Computed values

Experimentally, unstrained Co9S8 (Fm-3m) has a band gap of 0 eV (metallic, no gap). LAK predicts that Co9S8 (Fm-3m) (-1% uniaxial strain along [001]) has a calculated band gap of 0.00 eV.

GGA-PBE gives Fe2GeO (Cmmm) a calculated band gap of 0.00 eV.

HSE predicts that a two-dimensional crystal of AlLiCl4 has a calculated band gap of 6.01 eV.

r²SCAN+D4 gives ordered K1.5Na0.5TeO3 (P-3) ((0001) biaxial strain, ε = -2.4%) a calculated band gap of 3.89 eV.

revPBE gives VGeSi (F222) (+2.4% (010) biaxial strain, out-of-plane dimension fixed) a calculated band gap of 0.00 eV.

Measurements on CdSe (P63mc) find a band gap of 1.74 eV (300 K). LDA predicts that wurtzite CdSe (P63mc) has a calculated band gap of 0.46 eV.

LDA gives NbFeBa2O6 (P4/mmm) (FM ordering) a calculated band gap of 0.00 eV.

HSE predicts that a two-dimensional crystal of ZrS2 (using the SnS2 cell parameters) has a calculated band gap of 2.07 eV.

PBE+D3 predicts that magnesite (MgCO3) (R-3c) has a calculated band gap of 4.94 eV.

HSE06@PBE gives ordered LuTa0.5Nb0.5O4 (C222) (at 3 GPa) a calculated band gap of 4.28 eV.

r²SCAN+rVV10 predicts that MoNbN2 (Imm2) ((001) biaxial strain, ε = +1.5%) has a calculated band gap of 0.00 eV.

r²SCAN predicts that Pt7Co2Fe3 (P-4m2) has a calculated band gap of 0.00 eV.